{"compound": "tetragonal Al₅Mn₂Sc", "space_group": "I4/mmm", "system": "neutral Sc vacancy (V_Sc), 32-site supercell", "method": "PBEsol+DMFT", "long-time d-shell moment in the paramagnet (maximum over sites) [μ_B]": 2.680, "largest equal-time local magnetic moment of any d shell [μ_B]": 3.054}
{"compound": "Sr4AgAu3Bi4", "space_group": "P-43m", "method": "BLYP", "V/N [Å^3/atom]": 33.4}
{"compound": "monoclinic Ir₂VTe₆", "space_group": "C2/m", "method": "PBEsol+DMFT", "long-time d-shell moment in the paramagnet (maximum over sites) [μ_B]": 2.433, "largest equal-time local magnetic moment of any d shell [μ_B]": 2.812}
{"compound": "Rh6CoNiAl8", "space_group": "I4/mmm", "method": "MACE-MPA-0 (machine-learned potential)", "bulk modulus B0 [GPa]": 196}
{"compound": "D022 VAl3", "space_group": "I4/mmm", "system": "(100) surface, 5.6 Å film", "method": "r2SCAN", "remark": "doubtful", "work function [eV]": 4.48}
{"compound": "hexagonal MoNbTa₂Se₈", "space_group": "P6̄m2", "system": "neutral Mo on the Ta site (Mo_Ta), 36-site supercell", "method": "r²SCAN+rVV10", "DOS within ~0.4 eV of EF [states/eV per atom]": 0.504}
{"compound": "monoclinic SiSSe", "space_group": "C2/m", "system": "As dopant on a S site (As_S), 6.25% As substitution", "method": "rVV10", "total magnetic moment per cell [μ_B]": 1, "highest spin moment of any atom [μ_B]": 0.351}
{"compound": "orthorhombic Pt₂Ti₄Si₃Ge", "space_group": "Amm2", "method": "rev-vdW-DF2", "remark": "doubtful: it includes the strain energy of another functional's geometry", "ΔE_mix vs. P4/mbm Ti₂PtSi₂ and P4/mbm Ti₂PtGe₂ [meV atom⁻¹]": 2.664}